{"formula": "near-interface Si dangling bond with two O and one Si back-bonds at SiO2 on Si(001) (model 2)", "case": "0.9 Å into the amorphous SiO2 from interface 1, total charge 0, reaction: Si-Cl + H2O → Si-OH + HCl", "xc": "RPBE + transition-state theory with a kT/h prefactor", "remark": "one path at one site in one model; not checked against measurements", "log10 of the zero-point-corrected forward rate per second (at 125 °C)": -6.3, "log10 of the zero-point-corrected forward rate per second (at 400 °C)": 1.8, "log10 of the zero-point-corrected reverse rate per second (at 125 °C)": -9.3, "log10 of the zero-point-corrected reverse rate per second (at 400 °C)": 0.0}
{"formula": "unmodified nickel (111)", "case": "ordered monolayer of the carboxylic acid C7HF5O2 (R-COOH → RCOO* + ½ H2, R = pentafluorophenyl), 2-molecule cell, 3.21 molecules/nm²", "xc": "rev-vdW-DF2", "remark": "this kind of calculation missed its lab check", "monolayer thickness (from the uncoated surface's top atom to the molecules', not counting H) [Å]": 8.2}
{"formula": "an O vacancy holding one H in amorphous In-Ge oxide (In:Ge = 5:1)", "xc": "DD-PBE0", "remark": "a learned potential made the glass; not checked against measurements; in r2SCAN it would probably ionise first at some sites", "standard deviation over sites of the lowest single-hop barrier (charge +1, H moves among the metals) [eV]": 0.64, "standard deviation over sites of the lowest single-hop barrier (charge +1, from H on metal to a hydroxyl) [eV]": 0.36}
{"formula": "amorphous-phase GeO2", "case": "reaction Ge-O + HCl → Ge-Cl + H-O of one molecule with one Ge-O bond, at a typical Ge–O–Ge linkage of 126°, breaking bond 1.74 Å, target Ge bonded to 4 O, leaving O to 2 Ge", "xc": "rev-vdW-DF2 on r²SCAN+rVV10 geometries", "remark": "barely checked against measurements; a learned potential made the glass; probably about 0.2 eV too low, to judge by coupled cluster on molecules; the highest of 2 saddles; the attacked bond doesn't fully break", "transition-state energy (relative to the free gas and the empty glass) [eV]": 0.70, "activation barrier (from the molecule's lowest state beside the bond) [eV]": 0.76}
{"formula": "Mo(110)/m-HfO2(010)/Mo(110) MIM stack", "case": "O atom (bonded to 1 Al at 1.93 Å, 2 Hf at 2.10 to 2.16 Å and 1 Mo at 2.33 Å; bonded to the added Al; 1.6 Å into the monoclinic HfO2(010) from the electrode's outer plane) at Al on Mo's site (in the electrode's outer plane) in a stack", "xc": "LAK ΔSCF on r²SCAN geometries", "remark": "atoms' shifts narrowly missed their lab check; one small model of the interface; the shift's zero is unsure by a few tenths of an eV", "core-level O 1s binding-energy shift (relative to the mean line 3 to 5.5 Å from the metal in the monoclinic HfO2(010) without the defect) [eV]": -0.21}
{"formula": "amorphous In-Ga-Zn oxide (In:Ga:Zn = 1:4:1)", "case": "O atom (neighbours Ga at 1.90 Å (which has 4 O), Ga at 1.93 Å (5 O), Ga at 2.01 Å (5 O), Zn at 2.05 Å (4 O); 2.34 Å from the defect) at an O vacancy (charge 0; the missing O was bonded to 1 In, 1 Ga and 2 Zn; nearest metals Zn at 1.7 Å, In at 1.7 Å, Zn at 1.8 Å, Ga at 2.4 Å and Ga at 3.6 Å), 1 eV broadening, energy scale calibrated to ZnO's measured peak", "xc": "LAK with a full core hole on r²SCAN geometries", "remark": "such values missed their lab check; a learned potential made the glass", "onset of the O K-edge absorption (where the cross-section reaches 0.25 Mb) [eV]": 532.97, "centroid of the O K-edge absorption (over 528 to 548 eV) [eV]": 539.24, "peak energy of the O K-edge absorption (1st of 3 peaks) [eV]": 534.8, "peak energy of the O K-edge absorption (2nd of 3 peaks) [eV]": 541.9, "peak energy of the O K-edge absorption (3rd of 3 peaks) [eV]": 544.6}
{"formula": "orthorhombic (Pca2_1) Hf0.5Zr0.5O2(001) ferroelectric capacitor with Ti-terminated TiN(111) electrodes at zero bias", "case": "8 cation planes thick, ordered alloy, rock-salt TiN strained to fit the film, abrupt single-domain model, polarization counted from cubic fluorite, with 1/2 O removed and 1/2 F added for each outermost cation at its top interface, polarized away from the top interface, planes counted from the interface that the polarization points away from", "xc": "r²SCAN+rVV10", "remark": "not checked against measurements; the film became distorted at an interface", "density of states at the Fermi level in cation plane 1 [per eV per cation]": 0.19, "density of states at the Fermi level in cation plane 2 [per eV per cation]": 0.016, "density of states at the Fermi level in cation plane 3 [per eV per cation]": 0.0012, "density of states at the Fermi level in cation plane 4 [per eV per cation]": 0.00026, "density of states at the Fermi level in cation plane 5 [per eV per cation]": 0.0012, "density of states at the Fermi level in cation plane 6 [per eV per cation]": 0.015}
{"formula": "Ru(0001), with a full layer of H in fcc hollows", "case": "recoil ejection of Ru from the surface, single MD trajectory, 8.639 eV outward normal recoil of Ru (9 Ru-Ru, 3 Ru-H surface bonds, depth 1.04 Å below the top atom), cell area 1.01 nm², 0 K", "xc": "r²SCAN molecular dynamics", "kinetic energy of the Ru along the normal (at 139.39 fs) [eV]": 0.76, "kinetic energy of the Ru along the normal (at 185.59 fs) [eV]": 0.52}
{"formula": "amorphous In-Ga-Zn-O (In:Ga:Zn = 3:2:1)", "case": "H atom (neighbours Ga at 1.58 Å (which has 3 O), In at 2.22 Å (5 O); nearest O at 2.62 and 2.65 Å; H at 2.17 Å) at an O vacancy holding two H (charge 0; as two H on metals; the missing O was bonded to 2 In and 1 Ga; nearest metals Ga at 2.0 Å, In at 2.0 Å, In at 2.2 Å, Ga at 3.2 Å and Ga at 3.4 Å)", "xc": "LAK on r²SCAN geometries", "remark": "such values missed their lab check, which had only other elements; a learned potential made the glass", "quadrupole coupling C_Q of ²H [MHz]": 0.069, "field-gradient asymmetry η": 0.26}
{"formula": "wurtzite ZnO", "sg": "P63mc", "case": "K on Zn's site, charge -1, no free-carrier scattering, 1e20 defects/cm³, averaged over directions", "xc": "PBEsol (partly with r²SCAN force constants) + T-matrix and Boltzmann transport", "remark": "the same calculation in r2SCAN missed its lab check on dopants that give free carriers; the defect's scattering is probably a little low", "lattice thermal conductivity at 200 K [W/(m K)]": 43.4, "lattice thermal conductivity at 400 K [W/(m K)]": 22.5, "lattice thermal conductivity at 600 K [W/(m K)]": 14.8}
{"formula": "Mo(110) (clean surface)", "case": "C atom (in C6H6N; bonded to H and 2 C, and to 2 Mo of the surface; one of 2 alike) of the adsorbed product of the step aniline → NHPh* + H* (aniline dissociates at a bond to H), adsorbate coverage of 0.89 per nm²", "xc": "PBEsol ΔSCF on r²SCAN+rVV10 geometries", "remark": "not checked against measurements; the product may have lower forms", "core-level C 1s binding-energy shift (relative to C bonded to H and 2 C in gaseous aniline, C-C 1.39 to 1.40 Å, after adding the adsorbate-free surface's work function) [eV]": -0.53}
{"formula": "Hf-site Ge near the a-HfO2/a-SiO2 interface", "case": "within a-HfO2, 0.1 Å beyond interface 2, first shell of 7 O", "xc": "TASK", "remark": "one site in one model; includes a wider rearrangement of the stack; not converged with the cell's size; the same calculation in HSE06 missed its lab check", "effective correlation energy U (charge -1) [eV]": -0.88}
{"formula": "hydroxylated m-HfO2(-111) (2.3 terminal + 2.3 bridging OH nm⁻²)", "case": "recoil ejection of H from the surface, outermost H atom with 1 H-O bond to the surface, recoil along the outward surface normal, 1.31 nm² cell, 0 K", "xc": "r²SCAN molecular dynamics", "remark": "not checked against measurements", "threshold recoil energy [eV]": 5.74, "ratio of the threshold recoil energy to the frozen-atom removal energy": 1.14}
{"formula": "amorphous In-Ga-Zn-O (In:Ga:Zn = 1:3:2)", "case": "Zn atom (bonded to 4 O at 1.92 to 2.11 Å), quenched, defect-free, sample ID 6", "xc": "HSE06 on r²SCAN geometries", "remark": "such values missed their lab check; a learned potential made the glass", "quadrupole coupling C_Q of ⁶⁷Zn [MHz]": 19.9}
{"formula": "anatase titanium dioxide", "sg": "I4_1/amd", "case": "Sc_Ti, spin magnetic moments of 0 and 1 μB in charge states +1 and 0, respectively", "xc": "r²SCAN", "remark": "the same atoms are lower as another defect; the spin is unsure; may be a broken-symmetry spin state; the host itself traps this carrier about as well; this method missed its lab check", "transition level above valence band (+1/0) [eV]": 0.02, "transition level below conduction band (+1/0) [eV]": 2.51}
{"formula": "SiH2I2 adsorbed on the Br-precovered Si-terminated C54-TiSi2(111) surface (8.8 Br/nm²)", "case": "surface cell area 1.36 nm²", "xc": "rev-vdW-DF2", "remark": "the surface itself rearranges; the layer rearranges into a lower form than its reference; the layer has a lower arrangement that the search missed; the search may have missed a lower arrangement of the layer; may include a further rebuilding of the surface; the layer is metastable", "longest I-Si bond length within the adsorbate [Å]": 2.46, "Si-H bond length within the adsorbate [Å]": 1.49}
{"formula": "a-GaZnO (Ga:Zn = 1:2)", "case": "O atom (bonded to 1 Ga and 3 Zn; to 1 Ga and 2 Zn without the defect; 3.22 Å from the defect) at interstitial H (charge -1; as H on metal; nearest metals Zn at 1.6 Å, Zn at 2.0 Å, Zn at 2.4 Å, Ga at 2.5 Å and Ga at 2.9 Å)", "xc": "r²SCAN", "remark": "not checked against measurements; a learned potential made the glass; usually not the lowest form at this charge; includes a lasting rearrangement of the glass; without the cell's charged background, about 0.2 eV higher per unit of positive charge; with the core hole its sign may differ", "initial-state O 1s binding-energy shift (relative to its element's mean in the defect-free film) [eV]": -0.58, "initial-state O 1s binding-energy shift (relative to the same atom without the defect) [eV]": 0.03}
{"formula": "a-GaZnO (Ga:Zn = 1:1)", "case": "Ga atom (bonded to 4 O; 1.79 Å from the defect) at an O vacancy (charge +2; the missing O was bonded to 2 Ga and 1 Zn; nearest metals Ga at 1.8 Å, Zn at 2.5 Å, Ga at 2.6 Å, Ga at 2.7 Å and Ga at 3.4 Å)", "xc": "LAK on r²SCAN geometries", "remark": "such values missed their lab check; a learned potential made the glass; includes a lasting rearrangement of the glass", "quadrupole coupling C_Q of ⁷¹Ga [MHz]": 24.0}
{"formula": "a-InZnO (In:Zn = 1:5)", "case": "O atom (of a hydroxyl; neighbours Zn at 1.99 Å (which has 4 O), Zn at 2.15 Å (4 O), Zn at 2.18 Å (5 O); H at 0.997 Å; 1.0 Å from the defect) at interstitial H (charge +1; as a hydroxyl; nearest metals Zn at 2.2 Å, Zn at 2.4 Å, Zn at 2.6 Å, Zn at 2.7 Å and In at 2.8 Å)", "xc": "r²SCAN with half a core hole", "remark": "such values missed their lab check; a learned potential made the glass", "shift of the onset of the O K-edge absorption (relative to the same atom without the defect) [eV]": 2.36, "shift of the centroid of the O K-edge absorption (relative to the same atom without the defect) [eV]": 1.19}
{"formula": "Pt(111), with a quarter layer of O in fcc hollows (2×2)", "case": "C atom (in C3H9Si; bonded to 3 H and Si; one of 3 alike) of reacted SiMe3Cl (split into C3H9Si (on O) and Cl (on Pt)), coverage 0.94 per nm²", "xc": "PBEsol ΔSCF on r²SCAN+rVV10 geometries", "remark": "its lab check passed, but had no case like this; other products may be lower", "core-level C 1s binding energy (from the Fermi level, calibrated to one measured line) [eV]": 283.24}
{"formula": "gaseous LaCl3(PMe3)", "case": "name: trichloro(trimethylphosphine)lanthanum", "xc": "binary-encounter-Bethe (BEB) theory on G0W0 levels//ωB97X-D3(BJ)", "remark": "not checked against measurements", "total electron-impact ionization cross section at 70 eV [Å²]": 29.7, "total electron-impact ionization cross section at 100 eV [Å²]": 28.2, "total electron-impact ionization cross section at 200 eV [Å²]": 21.5, "total electron-impact ionization cross section at 500 eV [Å²]": 12.2, "total electron-impact ionization cross section at 1000 eV [Å²]": 7.32}
{"formula": "non-crystalline InGaZnO4 carrying 6.9 OH per nm² of surface", "case": "N atom (in C12H33N4Zr; bonded to H, 2 C and Zr) of reacted Zr(NEtMe)4 (turned into C12H33N4Zr (with H from the slab, on Ga and O)), adsorbate coverage of 0.43 per nm²", "xc": "HSE06 ΔSCF on r²SCAN+rVV10 geometries", "remark": "not checked against measurements; one small patch, and a learned potential made the glass; the surface is metastable, as it has a lower form; other products may be lower", "core-level N 1s binding-energy shift (relative to N bonded to 2 C and Zr in gaseous Zr(NEtMe)4) [eV]": 1.78}
{"formula": "alpha-Al2O3", "sg": "R-3c", "case": "Ca on Al's site next to a vacancy of O, charge 0, spin 1/2, about C1 symmetry, nucleus: Al with 5 O at 1.83 to 1.96 Å, with the most spin", "xc": "HSE06", "remark": "the isotropic part lacks core polarization", "isotropic ²⁷Al hyperfine coupling a [MHz]": 241, "axial ²⁷Al hyperfine coupling b (A∥ = a + 2b) [MHz]": 19.1}
{"formula": "a-GaZnO (Ga:Zn = 5:1)", "case": "O atom (bonded to 3 Ga; 3.27 Å from the defect) at an O vacancy holding one H (charge -1; as H on metal; the missing O was bonded to 2 Ga and 2 Zn; nearest metals Zn at 1.6 Å, Ga at 1.8 Å, Ga at 2.1 Å, Zn at 2.2 Å and Ga at 3.2 Å)", "xc": "LAK on r²SCAN geometries", "remark": "such values missed their lab check; a learned potential made the glass; metals trap two of the electrons", "quadrupole coupling C_Q of ¹⁷O [MHz]": -5.19}
{"formula": "initially bare Nb(110), after adsorbing 3.3 Br per nm²", "case": "0.92 nm² cell", "xc": "r²SCAN+rVV10", "remark": "from a provisional projection", "mean Br-Nb ICOHP (added Br bonded to 3 Nb) [eV]": -2.02, "mean Br-Nb bond order ICOBI (added Br bonded to 3 Nb)": 0.32}
{"formula": "AlH(CH3)_ad on the Al3Sc(111) facet terminated by both Al and Sc and already bearing Cl adatoms at an areal density of 8.6 nm⁻²", "case": "surface cell area 1.16 nm²", "xc": "rev-vdW-DF2", "remark": "an adsorbed state may be short-lived", "shortest bond from adsorbate Al to surface Sc [Å]": 3.32, "shortest bond from adsorbate H to surface Al [Å]": 1.84, "shortest bond from adsorbate H to surface Sc [Å]": 2.17, "Al-C bond length within the adsorbate [Å]": 1.94, "C-H bond length within the adsorbate [Å]": 1.10, "Al-H bond length within the adsorbate [Å]": 1.78}
{"formula": "near-interface V_Ga for Si3N4 on polar-face Al0.25Ga0.75N", "case": "depth 5.8 Å into Al0.25Ga0.75N from interface 1 (metal-face Al0.25Ga0.75N(0001)/Si3N4 interface), bonded to 4 N", "xc": "HSE06", "remark": "one site in one model; this method missed its lab check", "transition level above valence band of Al0.25Ga0.75N (0/-1) [eV]": 1.50, "transition level below conduction band of Al0.25Ga0.75N (0/-1) [eV]": 2.22, "transition level above valence band of amorphous Si3N4 (0/-1) [eV]": 0.68, "transition level below conduction band of amorphous Si3N4 (0/-1) [eV]": 3.77, "transition level above valence band of Al0.25Ga0.75N (-1/-2) [eV]": 2.04, "transition level below conduction band of Al0.25Ga0.75N (-1/-2) [eV]": 1.68}
{"formula": "zinc-blende ZnS", "case": "Pd_Zn", "xc": "r²SCAN with HSE06 band edges", "highest stable charge [e]": 1, "lowest stable charge [e]": -2}
{"formula": "MFM capacitor at V = 0 (film: Pca21 HfO2 (001), both electrodes: W (110))", "case": "8 cation planes thick, bcc W strained to fit the film, abrupt single-domain model, polarization counted from cubic fluorite, polarized from bottom to top, with one O moved from the film's outermost layer into the electrode at the bottom interface, one per 79 Å², neutral cell", "xc": "LDA on r²SCAN+rVV10 geometries", "remark": "the same calculation in r2SCAN+rVV10 missed its lab check", "energy to move that O into the electrode [eV]": 3.04}
{"formula": "gallium nitride", "case": "Si_i, charge state +2, free-carrier scattering neglected, directionally averaged", "xc": "r²SCAN + T-matrix and Boltzmann transport", "remark": "this method missed its lab check on dopants that give free carriers; the defect's scattering is probably a little low; its structure depends on the supercell's size", "lattice thermal conductivity at 300 K (1e17 defects/cm³) [W/(m K)]": 240, "lattice thermal conductivity at 300 K (1e18 defects/cm³) [W/(m K)]": 234, "lattice thermal conductivity at 300 K (1e19 defects/cm³) [W/(m K)]": 193, "lattice thermal conductivity at 300 K (1e20 defects/cm³) [W/(m K)]": 102, "lattice thermal conductivity at 300 K (1e21 defects/cm³) [W/(m K)]": 42.0}
{"formula": "N dangling bond bonded to three Ga, close to the interface of SiO2 on polar Al0.25Ga0.75N faces", "case": "1.0 Å into the Al0.25Ga0.75N from interface 2, the N face, (000-1), of Al0.25Ga0.75N against SiO2, total charge 0, reaction: N-H + H′2 → N-H′ + HH′", "xc": "r²SCAN", "remark": "one path at one site in one model; not checked against measurements", "forward barrier [eV]": 3.41, "reverse barrier [eV]": 3.41, "reaction energy (final less initial state) [eV]": 0.00}
{"formula": "SiC", "sg": "F-43m", "case": "in uniaxial strain normal to (111), lateral lattice held", "xc": "r²SCAN", "true tensile stress (at 16.5% tensile strain) [GPa]": 47.2, "true tensile stress (at 18% tensile strain) [GPa]": 45.4}